Calculated properties

ordered W0.5Mo0.5Ge, (10-10)-oriented film, ~8 Å thick
functional: DFT (PBEsol)
electronic DOS in a window of about ±0.2 eV centered on the Fermi energy: 0.719 states/eV per atom

SnSb(100) (I-4m2, tetragonal), t_film = 5.9 Å
functional: DFT (PBEsol)
electronic DOS in a window of about ±0.2 eV centered on the Fermi energy: 0.483 states/eV per atom

Co2FeSi6(10-10) (P-3m1, trigonal), t_film = 6.5 Å
functional: WC
remark: doubtful
electronic DOS in a window of about ±0.2 eV centered on the Fermi energy: 0.526 states/eV per atom

Mo2W(010) (Fmmm, orthorhombic), t_film = 4.4 Å
functional: DFT (LDA)
electronic DOS in a window of about ±0.2 eV centered on the Fermi energy: 1.056 states/eV per atom

orthorhombic PtSi(100) (Pnma, orthorhombic), t_film = 5.6 Å
functional: optB88-vdW
electronic DOS in a window of about ±0.2 eV centered on the Fermi energy: 0.548 states/eV per atom

rutile VO2(100) (P4_2/mnm, tetragonal), t_film = 4.5 Å
functional: RPBE
electronic DOS in a window of about ±0.2 eV centered on the Fermi energy: 0.376 states/eV per atom
spin polarization near the Fermi level: 99.96 %
maximum site-projected spin moment: 1.042 Bohr magnetons

SnPbSe3 (P3m1, trigonal), 2D form, 2L
functional: rev-vdW-DF2
electronic DOS in a window of about ±0.2 eV centered on the Fermi energy: 0.291 states/eV per atom

Pd, (111)-oriented film, roughly 11 Å in thickness, outermost Pd sites occupied by Au
functional: DFT (PBEsol)
electronic DOS in a window of about ±0.2 eV centered on the Fermi energy: 1.228 states/eV per atom